With PET-MAD-S 1.6 (machine-learned potential), we obtain for substitutional Zr on the Ti site (site 3 of 3) in Ti4Nb3Al9 intermetallic [P4/mmm, #123] (1/8 substitution) an energy of substitution of -0.12 eV.
With HSEsol, we obtain for Ca3Ag3AsP2 [P-6, #174] (remark: doubtful: it includes the strain energy of another functional's geometry) an excess enthalpy over a mechanical mixture of P-62m CaAgAs and P-62m CaAgP of 5.422 meV/atom.
Calculations on Nb3S4 [P63/m] with rev-vdW-DF2 yield a DOS within ~0.4 eV of E_F of 0.442 states/eV per atom.
With PBEsol, we obtain for a neutral vacant Sn site in A15 Zr3Sn (32 atoms/cell) an average outward relaxation of the first-neighbor shell around the defect of -0.004 Å and a maximum host-atom displacement of 0.012 Å.
With LDA, we obtain for an isolated sheet of WSSe [P-3m1, #164] (4-layer-thick film) an ionization energy of 5.89 eV.
Calculations on FeCoPtNi [Pmmm] with PBEsol yield a formation enthalpy of -0.13 eV atom⁻¹.
Calculations on the (110) surface of Fe2CoPd [P4/mmm] (5.8 Å film) with PBE yield an average nearest-neighbor distance ⟨d_NN⟩ of 2.468 Å, a film thickness (nucleus to nucleus) of 3.950 Å and a shortest interatomic contact of 2.380 Å.
With LDA, we obtain for a (110) slab of CdTe (cadmium telluride) (t_film = 6.8 Å) an ionization energy of 5.38 eV. Measurements on it find an ionisation energy of 5.79 eV (single crystal, (110) face, 1x1 surface).